Simulation summary

With MACE-MPA-0 (machine-learned potential), we obtain for ordered Sn₀.₂₅Si₀.₇₅O₂ (Immm) (+3% (010) biaxial strain) an energy relative to the unstrained cell of 29.20 meV/atom and a mean in-plane stress, positive in tension of 15.87 GPa.
With EAM (force field), we obtain for TiTaMo (Imma) (shear strain of +3.6% between the [100] and [001] directions) an energy relative to the unstrained cell of 5.941 meV/atom and a shear stress of 2.986 GPa.